Crystal; Symmetry; Case; Method; Remark; Result
bare m-HfO2(-111) surface; -; "surface Hf atom (bonded to 6 O, and to C of the adsorbate; 0.7 Å below the adsorbate-free surface's top heavy atom) beside the adsorbed product of the step GaEt3 → GaEt2* + Et*, adsorption density 0.76 nm⁻²"; r2SCAN+rVV10; the product may have lower forms; "shortest bond length Hf-O 2.11 Å; longest bond length Hf-O 2.32 Å; bond length Hf-C (to the adsorbate) 2.26 Å"
single Cl-for-O substitution in amorphous-phase In2O3; -; -; HISS; "a learned potential made the glass; not checked against measurements; the sites that gave a value needn't be typical"; standard deviation over sites of the reaction energy of filling the O vacancy (from ½Cl2, charge +2 when empty and +1 when filled, Fermi level at the conduction band minimum) 0.19 eV
SiO2(101) (α-cristobalite, 4.9 single silanols/nm²); -; "reaction Mg-O-H* + Sn(NMe2)4 → Mg-O-Sn(NMe2)3* + HNMe2 (next cycle's ligand exchange; following O-H* + MgCp2 → O-Mg(C5H5)* + CpH and then O-Mg(C5H5)* + H2O → O-Mg(OH)* + CpH; the grafted Mg is bonded to two O and one OH of the surface), computational cell spanning 1.63 nm^2"; HSE06-D3(BJ)//r2SCAN+rVV10; "the reference surface relaxed to a lower form; the starting fragment isn't quite the equation's"; "computed gap of the thin slab with its surface states (before the step) 6.62 eV; highest occupied level of the slab (before the step, relative to vacuum) -7.91 eV; lowest unoccupied level of the slab (before the step, relative to vacuum) -1.29 eV; computed gap of the thin slab with its surface states (after the step, with any gaseous product gone) 4.37 eV; highest occupied level of the slab (after the step, with any gaseous product gone, relative to vacuum) -5.48 eV; lowest unoccupied level of the slab (after the step, with any gaseous product gone, relative to vacuum) -1.11 eV"
N2 adsorbed on Ru(0001) precovered with 1.3 cod per nm²; -; 1.59 nm² cell, cod: 1,5-cyclooctadiene; RPBE//rev-vdW-DF2; "the same calculation in rev-vdW-DF2 missed its lab check on clean surfaces; the clean surface's cell may differ in width"; change in adsorption energy from the clean surface (positive if weaker) -0.01 eV
a bilayer of GaSe-type GaInS2 (S-In-Ga-S from the bottom) on GaSe-type GaInS2 (S-Ga-In-S from the bottom) in AbbA AbbA stacking; -; sites lettered from the bottom, anions in capitals; optB86b-vdW; not checked against measurements; "energy relative to AbbA BccB stacking 72.07 meV per unit cell; interlayer spacing between the facing atomic planes 3.620 Å"
diamond cubic Si; -; vacancy paired with the Li interstitial, charge +1, spin 1, about C3v symmetry, nucleus: Si with 4 Si at 2.36 Å, 5.82 Å from the atom with the most spin, mean of 3 alike; HSE06; -; "net spin on the atom (in its Voronoi cell) 0.015 electrons; net s spin on the atom (in its PAW sphere) 0.001 electrons; net p spin on the atom (in its PAW sphere) 0.005 electrons"
melt-quenched amorphous InGaZnO4 (quench rate 3 K/ps); -; "In atom (bonded to 5 O; 2.94 Å from the defect) at interstitial H (charge +1; as a hydroxyl; nearest metals Zn at 2.3 Å, Zn at 2.4 Å, Zn at 2.5 Å, Ga at 2.6 Å and In at 2.9 Å)"; r2SCAN; "such values missed their lab check, which had only other elements; a learned potential made the glass; includes a lasting rearrangement of the glass"; "quadrupole coupling C_Q of ¹¹⁵In 374 MHz; field-gradient asymmetry η 0.51"
single Ag atom adsorbed on a two-monolayer pseudomorphic Ag film on Mo(110); -; -; RPBE; "not checked against measurements; the search for paths was incomplete; a lower route may have been missed; the added element's arrangement is assumed"; barrier for exchange with a surface atom 0.487 eV
wurtzite ZnO; P63mc; Tc on Zn's site, charge +1, spin 2, about Cs symmetry, nucleus: Tc with 5 O at 2.05 to 2.19 Å, part of the defect and with the most spin; HSE06; not checked against measurements; "quadrupole coupling eQVzz/h of ⁹⁹Tc -24.3 MHz; field-gradient asymmetry η 0.45"
cubic Y2O3; Ia-3; Zr on Y's site, on the Y site with 6 O neighbours at a mean 2.28 Å, net spin 0 μB at charge +1 and 1 μB at charge 0, in a metastable form at charge +1; DD-r2SCAN; "the host also self-traps holes; such values missed their lab check"; vertical emission energy if radiative (hole capture at charge 0) 4.49 eV
the reaction CCHCHC(O)CCHCHC* → CCHCHCCCHCHC* + O* on Pt(111); -; -; RPBE//rev-vdW-DF2; -; activation barrier from the adsorbed reactant 1.32 eV
vitreous La2Si2O7; -; one triplet O2 molecule, most favorable site in one cell, center to nearest glass atom 2.32 Å before insertion, shortest contact after insertion 2.76 Å for O–O; r2SCAN+rVV10; "not checked against measurements; a learned potential made the glass; bonds of the glass change; the search can miss sites where the gas takes an electron or reacts"; "solution energy (from the free gas, negative if bound) 0.06 eV; zero-point correction to the solution energy 0.04 eV"